According to HSE06 on r2SCAN geometries, an O atom (bonded to 1 Ga and 2 Zn; 2.53 Å from the defect) at an O vacancy holding two H (charge 0; as two H on metals; the missing O was bonded to 2 Ga and 1 Zn; nearest metals Ga at 1.8 Å, Zn at 1.9 Å, Ga at 2.2 Å, Zn at 3.2 Å and Ga at 3.2 Å) in amorphous Ga-Zn mixed oxide with a molar Ga-to-Zn ratio of 1:1 (remark: such values missed their lab check; a learned potential made the glass; the sign means little, as η is near 1) has a ¹⁷O quadrupole coupling C_Q (eQV_zz/h) of 2.92 MHz.